First-principles data

[r2SCAN+rVV10] SnTeO4 (space group C2/c): magnetic moment = 0.00 μ_B/atom
[r2SCAN] AlGe2N3 (space group P-6m2): magnetic moment = 0.00 μ_B/atom
[r2SCAN+rVV10] Mg4SnO5 (space group C2/m): magnetic moment = 0.00 μ_B/atom
[r2SCAN] LiSi3N4 (space group Cmc2_1): magnetic moment = 0.00 μ_B/atom